DFT results

transition-state theory on ωB97M-V//r2SCAN+rVV10 predicts that the reaction O-H* + InCp → O-In* + CpH (InCp = (cyclopentadienyl)indium) at a full inhibitor layer of (dimethylamino)trimethylsilane (bound by SiMe3(NMe2) + H* → SiC3H9* + C2H7N; 2.5 per nm²), less one molecule per cell, on amorphous HfO2 with 6.7 OH per 100 Å² of surface (surface cell area 1.19 nm², p = 10 Pa) (remark: not checked against measurements; one patch of a glass that a learned potential made; with estimated vibrations) has a log10 of the net rate per site in s⁻¹, ignoring competing reactions (150 °C) of -1.5, a log10 of the net rate per site in s⁻¹, ignoring competing reactions (250 °C) of -1.1 and a log10 of the net rate per site in s⁻¹, ignoring competing reactions (350 °C) of -0.8.